Task: estimate the LAK on r2SCAN geometries result for an O atom (bonded to 1 In, 2 Ga and 1 Zn; 3.28 Å from the defect) at interstitial H (charge +1; as a hydroxyl; nearest metals Ga at 2.4 Å, In at 2.5 Å, In at 2.7 Å, In at 2.9 Å and In at 3.0 Å) in amorphous InGaZnO4 (remark: such values missed their lab check; a learned potential made the glass; the sign means little, as η is near 1).
Answer: oxygen-17 quadrupolar coupling C_Q 2.20 MHz

Q: What does hybrid DFT (HSE06) give for an O self-interstitial in alpha-quartz silica (charge +1, spin 1/2, about C1 symmetry, nucleus: Si with 4 O at 1.57 to 1.78 Å, 1.78 Å from the atom with the most spin)?
A: The net spin within the atom's Voronoi cell is -0.002 electrons, the site-projected net spin of s character (PAW sphere) is -0.001 electrons and the net p-electron spin within the atom's projector augmented-wave sphere is -0.003 electrons.